Computed values

[r2SCAN+rVV10] bare Rh(111), Ru atom (bonded to 4 O, and to Rh of the surface) of intact adsorbed RuO4, coverage 1.01 per nm² (remark: partly dissociated, with a bond stretched by over 18%; at best metastable, as a reacted form is lower): shortest bond length Ru-O = 1.66 Å, longest bond length Ru-O = 2.05 Å, bond length Ru-Rh (to the surface) = 2.40 Å, height above the adsorbate-free surface's top heavy atom = 2.1 Å
[r2SCAN+rVV10] a-Si₃N₄ with 4.3 NH₂ sites and 4.3 NH sites per nm² of surface, Ru atom (bonded to 4 O, and to N of the surface) of intact adsorbed RuO4, areal coverage of 0.86 per square nanometer (remark: one small patch, and a learned potential made the glass; the surface is metastable, as it has a lower form; a bond of the surface opens): shortest bond length Ru-O = 1.70 Å, longest bond length Ru-O = 1.96 Å, bond length Ru-N (to the surface) = 2.36 Å, height above the adsorbate-free surface's top heavy atom = 0.3 Å
[r2SCAN+rVV10] Si-face 4H-SiC(0001) with 1 ML of H in on-top sites, Ru atom (in H3O4Ru; bonded to 4 O, and to 2 Si and C of the surface) of reacted RuO4 (split into ORu (on C and Si) and 3 × OH (with H from the slab, on Si)), areal coverage of 1.02 per square nanometer (remark: other products may be lower): shortest bond length Ru-O = 1.74 Å, longest bond length Ru-O = 2.25 Å, shortest bond length Ru-Si (to the surface) = 2.33 Å, longest bond length Ru-Si (to the surface) = 2.48 Å, bond length Ru-C (to the surface) = 2.42 Å, height above the adsorbate-free surface's top heavy atom = 1.8 Å
[r2SCAN+rVV10] amorphous InGaZnO4 with 6.9 OH per nm², Ru atom (bonded to 4 O, and to O of the surface) of intact adsorbed RuO4, coverage 0.86 per nm² (remark: one small patch, and a learned potential made the glass; the surface is metastable, as it has a lower form): shortest bond length Ru-O = 1.68 Å, longest bond length Ru-O = 1.71 Å, bond length Ru-O (to the surface) = 2.38 Å, height above the adsorbate-free surface's top heavy atom = 0.4 Å
[r2SCAN+rVV10] bare Pt(111), Ru atom (in O3Ru; bonded to 3 O, and to Pt of the surface) of the adsorbed product of the step RuO4 → RuO3* + O*, coverage 0.94 per nm² (remark: the program warned about the relaxation's electronic state; the product may have lower forms): shortest bond length Ru-O = 1.67 Å, longest bond length Ru-O = 1.79 Å, bond length Ru-Pt (to the surface) = 2.54 Å, height above the adsorbate-free surface's top heavy atom = 2.3 Å